According to DFT (r2SCAN), a neutral V vacancy in Ti4VPd in C2/m (V-rich) has a defect formation energy of 1.66 eV. At the r²SCAN with HSE06 band edges level, Mg on Ga's site in GaAl2N3 in Cc (in the growth that favours it most) (remark: further charges may be stable) shows a formation energy with Fermi level at valence band top (charge 0) of 2.14 eV and a formation energy with Fermi level at valence band top (charge -1) of 3.13 eV. At the hybrid DFT (HSE06) level, a N atom occupying a Se lattice site in beta-LiAsSe2 (4a (0.26, 0.29, 0.28)) shows a transition level above valence band (+1/-1) of 0.51 eV and a transition level below conduction band (+1/-1) of 0.78 eV. At the DFT (r2SCAN) level, an isolated Ru solute atom in D019 WCo3 (remark: it replaces Co) shows a heat of solution at saturation of 0.17 eV and a change of volume of 4.1 Å³ per solute atom. At the DFT (r2SCAN) level, the (010) surface of ZnAu2F8 in P21/c (ending in F over AuF2 (out of AuF3), F (out of AuF3) and Zn, from the bulk band edges) shows an electron affinity of 6.49 eV. According to r²SCAN+rVV10, the Cs3NpO2Cl4 (11-1) surface in C2/c (outermost layer Cs2Cl, subsurface 2 Cl) has a moment within spheres of topmost atoms (Np) of 1.55 μB. According to r²SCAN+rVV10, a disordered solid solution of LaCo0.75Ru0.25Si in P4/nmm has a volume of 20.0 Å³/atom. According to hybrid DFT (HSE06), O vacancy in rutile SnO2 in P42/mnm has a net spin moment (charge +2) of 0 μB, a net spin moment (charge +1) of 1 μB and a net spin moment (charge 0) of 0 μB. At the hybrid DFT (HSE06) level, the (001) surface of C5H9CdClN2S3 in P-1 (ending in H (out of CH2) over H (out of CH), C (out of CH), CH (out of CH2) and 2 H, from the bulk band edges) shows an ionization energy of 5.53 eV. According to hybrid DFT (HSE06), an Al atom occupying a Mg lattice site in MgPdPt2O6 in Cmmm (remark: further charges may be stable) has a transition level above valence band (+1/0) of 1.77 eV and a transition level below conduction band (+1/0) of 0.39 eV. According to DFT (r2SCAN), the ThNiIn (11-21) surface in P-62m (outermost layer NiIn, subsurface Th and, on the other side, outermost layer 2 Ni, subsurface 2 Th) has a mean surface energy of 1.24 J/m² and a mean tensile surface stress averaged over directions of 1.6 N/m. According to hybrid DFT (HSE06), a S-on-In antisite in SrIn2S4 in Fddd (Wyckoff site 32h, x = 0.09, y = 0, z = 0.95) has a transition level above valence band (+3/+2) of 0.60 eV, a transition level below conduction band (+3/+2) of 2.61 eV, a transition level above valence band (+2/+1) of 0.80 eV, a transition level below conduction band (+2/+1) of 2.42 eV, a transition level above valence band (+1/0) of 1.21 eV and a transition level below conduction band (+1/0) of 2.01 eV. At the r²SCAN with HSE06 band edges level, an Al-on-Cu antisite in AgCuAl2S4 in I-42m (remark: further charges may be stable) shows an emission width at 300 K (hole capture at charge 0) of 0.47 eV. At the r²SCAN with HSE06 band edges level, a Cr atom occupying a Ga lattice site in CuPt-type In0.5Ga0.5P shows a transition level above valence band (+1/0) of 0.11 eV, a transition level below conduction band (+1/0) of 1.38 eV, a transition level above valence band (0/-1) of 0.87 eV and a transition level below conduction band (0/-1) of 0.62 eV. At the DFT (r2SCAN) level, an electron trapped by its own lattice distortion in ordered AgTe0.5S1.5 in Cc shows a trapping energy of 0.16 eV, a level below conduction band of 0.88 eV and a distortion energy of 0.72 eV. At the DFT (r2SCAN) level, the IrSiTe (010) surface in P2_1/c (outermost layer Si, subsurface Te, from the bulk band edges) shows an ionization energy of 5.51 eV. At the DFT (r2SCAN) level, the Ti3W (110) surface in Fm-3m (outermost layer Ti3W, subsurface Ti3W) shows a tensile surface stress averaged over directions of 0.8 N/m. At the hybrid DFT (HSE06) level, the (001) surface of Ba2Ag2CoO2Se2 in I4/mmm (ending in half a plane of Se over 2 Ag, from the bulk band edges) shows an ionization energy of 6.52 eV. According to hybrid DFT (HSE06), a vacancy on the Se sublattice in ordered CdTe0.75Se0.25 in Pmm2 (remark: further charges may be stable) has a transition level above valence band (+2/0) of 0.92 eV and a transition level below conduction band (+2/0) of 0.47 eV. According to hybrid DFT (HSE06), Sr vacancy in Sr2TaN3 in C2/c (site 8f at 0.24 0.2 0.86) (remark: further charges may be stable) has a transition level above valence band (0/-2) of 1.10 eV and a transition level below conduction band (0/-2) of 2.41 eV. At the DFT (r2SCAN) level, the SrB2S4 (01-15) surface in R-3 (outermost layer half a layer of S, subsurface 2 S and B, from the bulk band edges) shows an electron affinity of 3.41 eV. According to r²SCAN+rVV10, the (11-1) surface of CuInTeS in Cc (ending in Te over In, from the bulk band edges) has an electron affinity of 4.53 eV. According to DFT (r2SCAN), the CaWO4 (001) surface in P2/c (outermost layer O, subsurface O, from the bulk band edges) has an electron affinity of 3.88 eV. At the DFT (r2SCAN) level, the ScTiFe4 (100) surface in F-43m (outermost layer half a layer of Sc, subsurface 2 Fe) shows an outer atoms move out from slab middle (Sc) of -0.06 Å.